Simulation summary

compound & space group & theory & remark & total magnetic moment per atom [μB per atom] \\
\hline
CrTe4V2 & Cm, no. 8 & DFT (r2SCAN) & - & 1.1 \\
ClSV & C2/m, no. 12 & r2SCAN+rVV10 & - & 0.7 \\
Mg2SSe & R-3m, no. 166 & DFT (r2SCAN) & - & 0.0 \\
WC-type MoN & P-6m2, no. 187 & DFT (r2SCAN) & - & 0.0 \\
EuIr2Si2 & I4/mmm, no. 139 & DFT (r2SCAN) & the magnetic order is undecided & 0.0 \\
La4PdCu3 & Pmm2 & DFT (PBEsol) & - & 0.0 \\
Al4SnSb2Se & I-42m & r2SCAN+rVV10 & - & 0.0 \\
karrooite (MgTi2O5) & Cmcm & r2SCAN+U & - & 0.0 \\
AgAlCdTe3 & Cc, no. 9 & DFT (r2SCAN) & - & 0.0 \\
AsNd3Se2 & Immm, no. 71 & r2SCAN+rVV10 & 4f moments left out & 0.0 \\
N2OTiZn2 & P21, no. 4 & DFT (r2SCAN) & - & 0.0 \\
Cu3Sn & Cmcm, no. 63 & DFT (r2SCAN) & - & 0.0 \\
B3Fe10Ga & Fm-3m, no. 225 & DFT (r2SCAN) & - & 1.7 \\
InSe3 & P1 & hybrid DFT (HSE06) & - & 0.0 \\
AuSnY2 & Amm2, no. 38 & DFT (PBEsol) & - & 0.0 \\
Cd5OS4 & I-4, no. 82 & DFT (r2SCAN) & - & 0.0 \\
NbO5V & Pnma, no. 62 & DFT (r2SCAN) & - & 0.0 \\
CaLiPd & Pnma, no. 62 & DFT (r2SCAN) & - & 0.0 \\
AlS & R3m & DFT (r2SCAN) & - & 0.0 \\
Pb2Pt3Te2 & Pmmn, no. 59 & r2SCAN+rVV10 & - & 0.0 \\
beta-F6Na2Th & - & DFT (r2SCAN) & - & 0.0 \\
Nb2O13Te4 & Pc, no. 7 & DFT (r2SCAN) & - & 0.0 \\
cubic Laves phase Ir2La & - & DFT (r2SCAN) & - & 0.0 \\
Li4SrGa & Pmma & DFT (r2SCAN) & the magnetic order is undecided & 0.1 \\
NaGd4S5 & I4/m & DFT (r2SCAN) & - & 0.0 \\
OSn2Zr6 & P4/mnc, no. 128 & DFT (r2SCAN) & - & 0.0 \\
Cu3Ga2Sc & P63/mmc, no. 194 & DFT (r2SCAN) & - & 0.0 \\
CaLa4O13Si3 & P63, no. 173 & DFT (r2SCAN) & - & 0.0 \\
O14Sb2Sr3V3 & P-1, no. 2 & DFT (r2SCAN) & the magnetic order is undecided & 0.0 \\
HfSiW & Pnma, no. 62 & vdW-DF-cx & - & 0.0 \\
Tb5Tl3 & I4/mcm, no. 140 & DFT (r2SCAN) & 4f moments left out & 0.1 \\
Mg6O8V & Fm-3m, no. 225 & DFT (r2SCAN) & - & 0.0 \\